First-principles data

Q: What does ωB97M-V//ωB97X-D3(BJ) give for the pre-reaction complex of the gas-phase addition MoO2I2 + N2H4 → MoO(NH2NH)(OH)I2 (in the singlet electronic state) (remark: not checked against measurements)?
A: The ΔH(298 K) relative to separated reactants is -77.8 kJ/mol.

Q: What does r2SCAN+rVV10 with PBEsol's Born charges and ε∞ give for rutile TiO2 ((101) film clamped to the lattice of WO2, space group P1, the ideal rutile cell's axes, single domain at 0 K and fixed strain) (remark: this method missed its lab check; undoped rutile TiO2 comes out much too soft)?
A: The Tr(ε_static)/3 is 108, the through-thickness static relative permittivity is 101, the static ε_r (E ∥ a) is 80.2, the zero-frequency dielectric constant for E ∥ b is 92.0 and the static permittivity ε_c is 151.

Q: What does HSE06 give for Ca incorporated on the Dy sublattice in cubic dysprosium oxide (8a site, CN = 6 (O), d_avg = 2.28 Å) (remark: a lower state may be missing; a charge may not be stable; the host's gap may be too narrow; not checked against measurements; 4f levels left out)?
A: The E(0/1-) - E_VBM is 0.57 eV and the E_CBM - E(0/1-) is 4.90 eV.

Task: estimate the r2SCAN result for the intrinsic stacking fault (ISF) on (111) in random fcc Ir0.5Rh0.5 (neglecting segregation) (remark: rough).
Answer: expansion normal to the fault plane -0.01 Å

Task: estimate the HSE06-D3(BJ)//r2SCAN+rVV10 result for the reaction [C4H9S]* + MoCl5 → Cl* + [C4H9S]MoCl4 at a full inhibitor layer of butanethiol (bound by BuSH + OH* → C4H9S* + H2O; 4.1 per nm²) on W native oxide, modeled as a-WO3 with 4.1 OH/nm² (slab cell with a surface area of 1.46 nm²) (remark: not checked against measurements; a lower path may exist; an unconfirmed saddle; one patch of a glass that a learned potential made).
Answer: E_TS relative to the separated reactants 0.24 eV and activation barrier relative to the adsorbed state 1.04 eV

Task: estimate the CCSD(T)//ωB97X-D3(BJ) result for the dissociative attachment of a free electron to CoClBr (gas phase, products CoBr⁻ and Cl) (remark: not checked against measurements; a ground state's spin is unsure).
Answer: minimum energy thermochemically required for the reaction at 0 K 2.77 eV

Q: What does HSE06 + Boltzmann transport with a constant mean free path give for orthorhombic SrPdIn in No. 62 (at the r2SCAN equilibrium geometry, lattice constants ordered b < a < c) (remark: the same calculation in r2SCAN missed its lab check; so anisotropic that a polycrystal's value can lie far from the mean)?
A: The n_H(295 K) from the magnitude of the mean Hall coefficient is 10.3 ×10²² cm⁻³ and the Hall-effect mobility at 295 K per nm of carrier mean free path is 0.311 cm2/V·s.

Q: What does CCSD(T)//ωB97X-D3(BJ) give for the gas-phase dissociative ionization e⁻ + BeMe → Be + CH3⁺ + 2 e⁻ (remark: not checked against measurements)?
A: The minimum energy thermochemically required for the reaction at 0 K is 11.87 eV.

Q: What does r2SCAN give for the 13 non-hydroxyl O atoms (those within 4 Å of the defect) at interstitial H (charge -1; as a hydroxyl; nearest metals In at 2.6 Å, In at 2.7 Å, In at 2.8 Å, In at 2.9 Å and In at 3.0 Å) in amorphous-phase In2O3 (remark: not checked against measurements; a learned potential made the glass; metals trap two of the electrons, and in HSE06 such forms are almost never as stable as charge +1; includes a lasting rearrangement of the glass; without the cell's charged background, about 0.2 eV higher per unit of positive charge)?
A: The mean initial-state ΔE_B(O 1s) relative to the same atoms with no defect is -0.08 eV.

Task: estimate the LDA on r2SCAN+rVV10 geometries result for a shorted capacitor of polar (Pca21) Hf0.5Zr0.5O2 (111) between Al(111) electrodes (6 cation planes thick, ordered alloy, fcc Al strained to fit the film, abrupt single-domain model, polarization counted from cubic fluorite) (remark: not checked against measurements).
Answer: through-thickness electric field in the film (positive along P, negative against it) 0.7 MV/cm

Task: estimate the r2SCAN result for an O atom (neighbours In at 2.10 Å (which has 5 O), In at 2.25 Å (4 O), In at 2.41 Å (6 O), In at 2.42 Å (6 O); 2.83 Å from the defect) at an O vacancy (charge +1; the missing O was bonded to 3 In; nearest metals In at 2.1 Å, In at 2.5 Å, In at 2.6 Å, In at 3.1 Å and In at 3.3 Å) in amorphous indium-zinc oxide (5:1 In:Zn) (remark: not checked against measurements; a learned potential made the glass; it may ionize in a larger cell; this form is never the stable one in HSE06).
Answer: isotropic hyperfine interaction constant of the ¹⁷O nucleus -75.0 MHz, smallest-magnitude principal value of the ¹⁷O hyperfine tensor -61.0 MHz, ¹⁷O HFC tensor principal value of intermediate magnitude -61.0 MHz and largest-magnitude ¹⁷O A-tensor principal component -103 MHz

Q: What does ωB97M-V/C-PCM//B3LYP-D4 with no outer waters and a literature proton hydration energy give for the aqueous half-reaction [Ce(HO2)3(H2O)4]⁺ + e⁻ ⇌ [Ce(HO2)3(H2O)3] + H2O (ligand, in any protonation state: peroxide) (remark: the same calculation in ωB97M-V/SMD missed its lab check)?
A: The standard redox potential (vs. SHE) is 0.62 V.

Task: estimate the HSE06 result for B incorporated on the O sublattice in cubic scandium oxide in No. 206 (remark: an unsure finite-size correction; a charge may not be stable).
Answer: PL FWHM (300 K, hole capture, initial charge +4) 0.67 eV

Task: estimate the optB88-vdW//rev-vdW-DF2 result for the cyclo[CH2CH2CH2CH2CH2CH2] surface species on molybdenum (321) (remark: the same calculation in rev-vdW-DF2 missed its lab check).
Answer: surface binding energy of the adsorbate, E_b (negative if bound) -0.77 eV and E_f (vs. CH4(g), H2(g)) 3.06 eV

Q: What does DD-PBE0 give for an interstitial N2 molecule in amorphous In-Ga oxide (In:Ga = 3:1) (at a site beside a void where it rests at charge 0 as an N2 molecule, with N bonded to In at 2.41 Å, and N bonded to no metal, Fermi level at the conduction band minimum, against N2 gas) (remark: a learned potential made the glass; not checked against measurements; without dispersion; one site in one model)?
A: The formation energy at charge 0 is 1.84 eV.

Q: What does optB88-vdW//rev-vdW-DF2 give for cyclo[CH(SiCl3)CHCHCHCH] adsorbed on Si-terminated MnP-type RhSi(011) (axes b < a < c) (remark: the same calculation in rev-vdW-DF2 missed its lab check)?
A: The surface binding energy of the adsorbate, E_b (negative if bound) is -1.76 eV and the E_f (vs. HCl(g), SiH4(g), CH4(g), H2(g)) is 1.56 eV.